Compound & System & Method & Remark & Result \\
\hline
clean Si(100)-p(2×2) buckled-dimer surface after addition of 6.8 F atoms per nm² & recoil ejection of F from the surface, topmost F, bonded to 1 surface Si atom, initial velocity along the outward normal, 1.18 nm² supercell, T = 0 K & r2SCAN+rVV10 on r2SCAN geometries & the same calculation in r2SCAN missed its lab check on differences between elements' cohesive energies & frozen-geometry removal energy E$_{rem}$ of neutral F 5.76 eV \\
clean Cu(100) surface & recoil ejection of Cu from the surface, kick along the outward normal to the Cu atom, which has 8 Cu-Cu bonds to the surface and is outermost, 1.01 nm² cell at 0 K & RPBE on r2SCAN geometries & the same calculation in r2SCAN missed its lab check on differences between elements' cohesive energies & frozen-geometry removal energy E$_{rem}$ of neutral Cu 3.43 eV \\
clean Ru(0001) + 7.9 Cl/nm² & recoil ejection of Cl from the surface, outermost Cl atom with 3 Cl-Ru bonds to the surface, recoil along the outward surface normal, 0.76 nm² cell, 0 K & r2SCAN & this method missed its lab check on differences between elements' cohesive energies & frozen-geometry removal energy E$_{rem}$ of neutral Cl 3.22 eV \\
monolayer MoS$_{2}$ & recoil ejection of S from the surface, kick 25° from the outward normal at a random open azimuth to the S atom, which has 3 S-Mo bonds to the surface and is outermost, 1.40 nm² cell at 0 K & r2SCAN & not checked against measurements & frozen-geometry removal energy E$_{rem}$ of neutral S 6.03 eV \\